A Ga atom (bonded to 4 O; 3.45 Å from the defect) at an O vacancy (charge 0; the missing O was bonded to 1 In, 1 Ga and 1 Zn; nearest metals Ga at 1.8 Å, In at 2.1 Å, Zn at 2.4 Å, Ga at 2.8 Å and Ga at 3.2 Å) in InGaZnO4 in the amorphous state was studied in DFT (r2SCAN) (remark: such values missed their lab check; a learned potential made the glass; it may ionize in a larger cell), where its ⁷¹Ga quadrupole coupling constant (C_Q) equals 17.6 MHz and its asymmetry ηQ of the quadrupole coupling tensor equals 0.74.